First-principles data

missing O atom near the SiO2-on-Si3N4 interface, 2.6 Å into the amorphous SiO2 from interface 2, at a site bonded to 2 Si by TASK (remark: one site in one model; not converged with the cell's size; the same calculation in HSE06 missed its lab check) => transition level above valence band of amorphous Si3N4 (+2/0) 0.28 eV